Computed values

Task: estimate the r²SCAN on r²SCAN+rVV10 geometries result for a surface Al atom (bonded to F and 3 N; 1.8 Å below the adsorbate-free surface's top heavy atom; Al-F 1.66 Å, Al-N 1.87 to 1.90 Å; one of 2 alike) beside intact adsorbed AlCl3 on AlN(0001) with 3/4 ML of F (1 ML = one per top-layer Al atom) (adsorbate coverage of 1.00 per nm²) (remark: the slab has an unscreened polarization field; partly dissociated, with a bond stretched by over 18%; at best metastable, as a reacted form is lower; a bond of the surface opens).
Answer: ground-state q$_{Bader}$(Al) 2.43 e, Bader charge on core-ionised Al, counting the hole's positive charge 2.80 e and max–min spread in initial-state Al 2p3/2 chemical shifts among like atoms 0.19 eV